Compound; Symmetry; Method; Result
ThTc2Ge2; I4/mmm, #139; DFT-r2SCAN; "calculated density 10.17 g/cm³; ΔE vs. competing phases 76 meV/atom; crystal binding energy relative to isolated atoms 5.72 eV/atom; D(EF) 0.82 per eV per atom"
Ac2O2(CN2); P-3m1; r2SCAN+rVV10; formation enthalpy -2.32 eV/atom
Ni4PdInP; P4/mmm, #123; DFT-r2SCAN; formation enthalpy -0.39 eV/atom
AcSb2O4I; Amm2, #38; G0W0 with spin-orbit coupling; calculated E_gap 2.73 eV
Cd6PdO8; Fm-3m; DFT-HSE06; net magnetic moment μ 0.00 μB per atom
RaPt2P; P4/nmm, #129; r2SCAN+rVV10; formation enthalpy -0.89 eV/atom
Ni3H5; R-3m, #166; DFT-r2SCAN; cell volume per atom 5.7 Å³/atom
LaIr2GeSi; I4mm, #107; DFT-r2SCAN; cell volume per atom 18.2 Å³/atom
YOBr; R-3m; r2SCAN+D4; calculated density 4.87 g/cm³
LaRuH4; Cmcm; r2SCAN+rVV10; "calculated density 6.65 g/cm³; ΔE vs. competing phases -17 meV/atom; crystal binding energy relative to isolated atoms 3.93 eV/atom; D(EF) 0.22 per eV per atom"
Zn2Mo3O8; P6_3mc, #186; DD-r2SCANH with spin-orbit coupling; DD-r2SCANH minimum direct gap minus fundamental gap 0.00 eV
HfSb; P6_3/mmc, #194; r2SCAN+rVV10; formation enthalpy -0.60 eV/atom